First-principles data

r2SCAN+rVV10 predicts that Bi2Ir3Ta3 [Cm] has a density of 15.34 g/cm^3, a ΔE vs. competing phases of 46 meV per atom and a density of states at the Fermi energy of 0.56 per eV per atom. r2SCAN+rVV10 predicts that chalcopyrite lithium indium telluride has a density of 4.79 g/cm^3, a ΔE vs. competing phases of -31 meV per atom and an E_coh of 3.07 eV atom⁻¹. When LiInTe2 (I-42d) is measured, the density is 4.87 g/cm³ (tetragonal).